Calculated properties

Ga3O3(AsO4) (space group R3m), (01-11) surface
functional: r2SCAN
remark: may be polar
E_surf: 1.42 J m⁻²

(02-21)-oriented Lu2MgNi9 surface (space group R3m, No. 160)
functional: r2SCAN
E_surf: 2.03 J m⁻²

(11-22)-oriented BiGaTeO6 surface (space group P312, No. 149)
functional: r2SCAN+rVV10
E_surf: 1.11 J m⁻²

(120)-oriented YInN2 surface (space group Pna21, No. 33)
functional: r2SCAN
E_surf: 1.39 J m⁻²

(0001)-oriented Sc5Ge3 surface (space group P63/mcm, No. 193)
functional: PBEsol
E_surf: 1.44 J m⁻²

SrPd2Pt3 (space group P6/mmm), (10-10) surface
functional: r2SCAN
E_surf: 1.56 J m⁻²

(110)-oriented LaNi4Si surface (space group Cmmm, No. 65), no spin
functional: LDA
E_surf: 1.87 J m⁻²

(10-11)-oriented FeGa surface (space group R-3m, No. 166)
functional: r2SCAN
E_surf: 1.47 J m⁻²